formula; symmetry; theory; result; lab value
BaSiB2O6; P21/c; r2SCAN; "density 4.05 g/cm³; cohesive energy 6.55 eV/atom"; -
Co2Pt2Zn; Immm; PBE; "density 14.09 g/cm³; energy above competing phases 82 meV/atom; cohesive energy 4.64 eV/atom; states at Fermi level 0.91 per eV per atom"; -
Cu2PO4; I-42m; vdW-DF3-opt2; "density 4.45 g/cm³; states at Fermi level 0.297 per eV per atom"; -
Bi3Se4; R-3m; r2SCAN+rVV10; "density 7.69 g/cm³; energy above competing phases 76 meV/atom; cohesive energy 2.98 eV/atom; states at Fermi level 0.37 per eV per atom"; -
barium tetraborate; C2; r2SCAN; "density 4.54 g/cm³; energy above competing phases 6 meV/atom; cohesive energy 6.69 eV/atom"; BaB4O7 (monoclinic, P21/c): density = 3.57 g/cm³ (single crystal)
Al8CuNi4; R-3m; r2SCAN; "density 4.68 g/cm³; energy above competing phases 18 meV/atom; cohesive energy 4.48 eV/atom; states at Fermi level 0.25 per eV per atom"; -
sodium dititanate; Fdd2; r2SCAN+U; density 2.57 g/cm³; Na2Ti2O5 (orthorhombic): density = 3.42 g/cm³
TcMg2H7; I4/mmm; r2SCAN; "density 3.42 g/cm³; energy above competing phases 347 meV/atom; cohesive energy 2.54 eV/atom; states at Fermi level 0.17 per eV per atom"; -